[HSE12s] Ir2PdZr (P4/mmm, tetragonal): volume = 15.3 Å³ per atom
[DFT-r2SCAN] AlMoW (Fmm2, orthorhombic): density = 10.96 g/cm³, mean distance to the nearest neighbour = 2.678 Å, lattice constant a = 4.586 Å, lattice constant b = 13.78 Å, lattice constant c = 8.828 Å, mean distance from the Mo site to its 14 nearest neighbours = 2.900 Å
[DFT-r2SCAN] F6LiTe (Fm-3m, cubic): formation energy = -2.32 eV per atom
[SOGGA] GeNiPtSi (Pmm2, orthorhombic), at 7.5 GPa: density of states within about 0.2 eV of the Fermi level = 0.242 states/eV per atom, mean Fermi velocity = 6.343 10⁵ m/s